SrLi₂Hg₂P₂ (R-3m) by r2SCAN → density of states within about 0.2 eV of the Fermi energy 0.557 states/eV per atom
Sn₂NbSe₂S₄ (C2/m), +0.75% biaxial strain in the (001) plane by r2SCAN+D3(BJ) → density of states within about 0.2 eV of the Fermi energy 0.238 states/eV per atom, energy difference ΔE with respect to the unstrained lattice 0.756 meV atom⁻¹, mean biaxial stress (tension positive) 0.641 GPa
D019 SnTi₃ (P6₃/mmc), -0.75% uniaxial strain along [0001] by PBEsol (remark: doubtful: the average over energy may be far from the value at the Fermi level itself, and can even change the other way) → density of states within about 0.2 eV of the Fermi energy 1.062 states/eV per atom
MoPt5 (P-62m) by LDA → density of states within about 0.2 eV of the Fermi energy 1.201 states/eV per atom
Nb4Mo (R-3m) by r2SCAN → density of states within about 0.2 eV of the Fermi energy 1.015 states/eV per atom
Sr2NiI (P21/m) by HSE06 → density of states within about 0.2 eV of the Fermi energy 0.283 states/eV per atom
PtW₂Ta (Fm-3m) by PBEsol+SOC → density of states within about 0.2 eV of the Fermi energy 1.338 states/eV per atom
Ni₃Co₅Ru₂ (P3m1) by r2SCAN → density of states within about 0.2 eV of the Fermi energy 1.017 states/eV per atom, spin polarization near E_F -28.42 %, largest on-site spin moment 1.989 μB